Simulation summary

| compound | space group | case | experiment | functional | remark | result |
|---|---|---|---|---|---|---|
| 1T-HfTe2 | P-3m1, trigonal | +1.2% shear deformation between [11-20] and [0001] | - | r²SCAN+D3(BJ) | - | density of states within about 0.2 eV of the Fermi level 0.161 states/eV per atom; mean Fermi velocity 3.652 10⁵ m/s; energy relative to the unstrained cell 0.185 meV/atom; shear stress 0.164 GPa |
| PtS | P4_2/m, tetragonal | +1.5% shear deformation between [100] and [001] | unstrained PtS (tetragonal, B17, P42/mmc): optical gap 0.8 eV (polycrystal) | sX-LDA | - | theoretical smallest direct gap 1.292 eV |
| Ti2FePd9 | P4/mmm | - | - | DFT-PBEsol | - | density 10.71 g/cm³; mean distance to the nearest neighbour 2.709 Å; lattice constant a 3.857 Å; lattice constant c 11.56 Å; mean distance from the Pd site to its 12 nearest neighbours 2.727 Å |
| Ge6SnSe8 | R-3 | - | - | rev-vdW-DF2 | - | volume 25.8 Å³ per atom |
| CdSbI | P2_1/m, monoclinic | - | - | r²SCAN+D3(BJ) | doubtful; without LO-TO splitting | highest zone-center phonon frequency 193 cm⁻¹ |
| Rb2AsSiH | P2_1/m, monoclinic | - | - | DFT-HSE06 | - | theoretical smallest direct gap 1.164 eV |
| La2BiAs | P4/mmm | at 2 GPa | - | HSEsol | - | theoretical band gap 0.00 eV |
| Cs2AgBiBr6 | Fm-3m, cubic | at 3 GPa | - | DFT-PBEsol | - | volume 32.1 Å³ per atom |